First-principles data

formula, space group, theory, result
ScHf5Zr3, P63/mcm, r2SCAN meta-GGA, Sc-site V_zz -0.01 ×10²¹ V/m²; Zr-site V_zz -6.22 ×10²¹ V/m²; electric field gradient asymmetry η at the zirconium nucleus 0.75; magnitude of the Zr quadrupole coupling constant 26.5 MHz; highest NQR transition frequency for Zr 7.30 MHz
Hf4ZnC2P, P-6m2, r2SCAN meta-GGA, P-site V_zz -0.23 ×10²¹ V/m²; electric field gradient asymmetry η at the phosphorus nucleus 0.00
orthorhombic perovskite yttrium orthocobaltite, -, r2SCAN+U, Y-site V_zz -6.58 ×10²¹ V/m²; electric field gradient asymmetry η at the yttrium nucleus 0.12; Co-site V_zz -1.46 ×10²¹ V/m²; electric field gradient asymmetry η at the cobalt nucleus 0.90; magnitude of the Co quadrupole coupling constant 14.9 MHz; highest NQR transition frequency for Co 2.91 MHz
intermetallic MgZr3Co4, R-3m, r2SCAN meta-GGA, Mg-site V_zz 0.27 ×10²¹ V/m²; electric field gradient asymmetry η at the magnesium nucleus 0.00; magnitude of the Mg quadrupole coupling constant 1.29 MHz; highest NQR transition frequency for Mg 0.388 MHz